| compound | case | method | remark | change in adsorption energy from the clean surface (positive if weaker) [eV] |
|---|---|---|---|---|
| NH2NH adsorbate on Ru(0001) with a preadsorbed chd density of 1.3 nm⁻² | 1.59 nm² cell, chd: 1,3-cyclohexadiene | rev-vdW-DF2 | this method missed its lab check on clean surfaces; the search may have missed a lower arrangement of the layer; the clean surface's cell may differ in width | 0.25 |